With r²SCAN with half a core hole, we obtain for an O atom (of a hydroxyl; neighbours Ga at 1.97 Å (which has 4 O), Zn at 2.00 Å (4 O), Zn at 2.08 Å (4 O); H at 1.013 Å; 1.01 Å from the defect) at interstitial H (charge +1; as a hydroxyl; nearest metals Ga at 2.5 Å, Zn at 2.6 Å, Zn at 2.6 Å, Zn at 2.7 Å and Zn at 2.7 Å) in amorphous In-Ga-Zn-O (In:Ga:Zn = 1:3:2) (spectrum broadened by 1 eV, photon energies calibrated using the experimental ZnO peak) (remark: such values missed their lab check; a learned potential made the glass) an O K-edge onset energy (σ = 0.25 Mb) of 534.13 eV, an intensity-weighted mean energy of the O K-edge absorption (528–548 eV) of 540.46 eV, a 1st peak energy in O K-XANES (of 3 peaks) of 536.3 eV, an absorption peak position E_peak at the O K edge (peak 2 of 3) of 541.1 eV and an O K-edge absorption peak energy (3rd of 3 peaks) of 545.0 eV.